Calculated properties

According to CHGNet 0.3.0 (machine-learned potential), monoclinic Cu<sub>4</sub>AlInS<sub>6</sub> (Cm) (uniaxial [001] strain of -2%) has an E<sub>strain</sub> of 1.009 meV/atom and a σ<sub>uniaxial</sub> (tensile > 0) of -0.750 GPa.
According to r2SCAN, tetragonal Sn<sub>3</sub>CoNi<sub>12</sub> (P4/mmm) has a calculated E<sub>g</sub> of 0.0 eV.
According to MACE-MPA-0 (machine-learned potential), Nb3Pd4 (I4/mmm) has a cell volume per atom of 17 Å³ per atom.
At the HSE06 level, tetragonal MgCd<sub>2</sub>Hg<sub>2</sub>Te<sub>5</sub> (I-4m2) (uniaxial [001] strain of +1%) shows a calculated smallest direct gap of 0.985 eV, an E<sub>strain</sub> of 0.332 meV/atom and a σ<sub>uniaxial</sub> (tensile > 0) of 0.261 GPa.
At the HSE06 level, tetragonal Tl<sub>2</sub>FeSnTe<sub>4</sub> (I-42m) shows a net magnetic moment μ of 0.0 μ_B/atom.
At the SCAN+rVV10 level, RuCu4Al5 (C2/m) shows a DOS near E<sub>F</sub> (about ±0.2 eV) of 0.336 states/eV per atom.
According to PET-OMat-S (machine-learned potential), Cd2Be3Te5 (I-4m2) (remark: without LO-TO splitting) has a top zone-centre optical mode of 475 1/cm.
At the r2SCAN level, rhombohedral SrNiAgSi (R3m) shows a cell volume per atom of 21 Å³ per atom.
According to HISS+SOC, cubic MgZr<sub>3</sub>N<sub>4</sub> (Pm-3m) has a calculated E<sub>g</sub> of 0.0 eV.
At the SevenNet-l3i5 (machine-learned potential) level, Mn3Co4Pb (P4/mmm) (remark: doubtful: it relaxed to a cell whose proportions differ from the given one's by over 8%; without LO-TO splitting) shows a top zone-centre optical mode of 270 1/cm.
According to r2SCAN+D3(BJ), orthorhombic C<sub>4</sub>H<sub>10</sub>N<sub>2</sub>O<sub>4</sub> (P2<sub>1</sub>2<sub>1</sub>2<sub>1</sub>) (under 2 GPa pressure) has a maximum first-shell bond length around carbon of 1.323 Å and a ΔV/V of -5.930 %.
At the PBEsol level, tetragonal TiCoNi<sub>2</sub>Al<sub>4</sub> (P4/mmm) shows a calculated E<sub>g</sub> of 0.0 eV.